First-principles data

crystal  space group  system  functional  result
MoSeTe  -  sheet, +3% uniaxial strain along a shortest lattice vector  PBEsol  energy relative to the unstrained structure 8.205 meV atom⁻¹; uniaxial stress (tension positive) 2.605 N/m
monoclinic Ge3Si3N8  Pm, no. 6  uniaxial strain ε = +1.5% along [100]  CHGNet 0.3.0 (machine-learned potential)  energy relative to the unstrained structure 1.305 meV atom⁻¹; uniaxial stress (tension positive) 2.379 GPa
KNbO3  Pm-3m  +1% biaxial strain in the (001) plane  CHGNet 0.3.0 (machine-learned potential)  energy relative to the unstrained structure 3.153 meV atom⁻¹; direction-averaged in-plane stress σ_ip (positive for tension) 3.782 GPa
ZrPtS4  -  sheet, uniaxial strain of +1.6% parallel to the shortest primitive vector  PBE  energy relative to the unstrained structure 2.332 meV atom⁻¹; uniaxial stress (tension positive) 1.339 N/m
SnGe  I-4m2  +2.4% biaxial strain in the (001) plane  GFN1-xTB (tight binding)  energy relative to the unstrained structure 7.069 meV atom⁻¹; direction-averaged in-plane stress σ_ip (positive for tension) 1.528 GPa
Zn2NBr  Pnma  +2.4% biaxial strain in the (100) plane  PBE  energy relative to the unstrained structure 6.055 meV atom⁻¹; direction-averaged in-plane stress σ_ip (positive for tension) 2.129 GPa
hcp Pd  -  +4.5% [1-100]/[0001] shear strain  GFN1-xTB (tight binding)  energy relative to the unstrained structure 1.969 meV atom⁻¹; shearing stress (τ) 0.899 GPa
orthorhombic PbZrO3  Amm2, no. 38  under biaxial strain of +2% in the (001) plane  MACE-MPA-0 (machine-learned potential)  energy relative to the unstrained structure 9.078 meV atom⁻¹; direction-averaged in-plane stress σ_ip (positive for tension) 4.685 GPa